{"formula": "Si (001) 2x1 (clean surface)", "case": "reaction In(CH3)3(g) → In(CH3)2* + CH3* (dissociative adsorption; the two halves go to the two atoms of one dimer) at whichever two nearby dimer atoms give the lowest path (bare Si and bare Si), 2.36 nm² supercell", "xc": "RPBE//r2SCAN+rVV10", "remark": "not checked against measurements", "reactant adsorption energy (negative if bound) [eV]": 0.31, "energy change on forming the product from the separated reactants [eV]": -2.25, "reaction energy (from the separated reactants to the product, at the best site found) [eV]": -2.17}
{"formula": "single-silanol-terminated (101) surface of α-cristobalite SiO2 with a hydroxyl density of 4.9 nm⁻²", "case": "etch step (*CH2)2(*O)SiF + HCl(g) → (*CH2)2SiClF + *OH (HCl breaking the Si-O back bond; CH2 in place of two of the site's O neighbours), 1.63 nm² surface cell", "xc": "rev-vdW-DF2//r2SCAN+rVV10", "remark": "not checked against measurements", "reactant adsorption energy (negative if bound) [eV]": -0.49, "energy of reaction (infinitely separated reactants to product) [eV]": 0.45}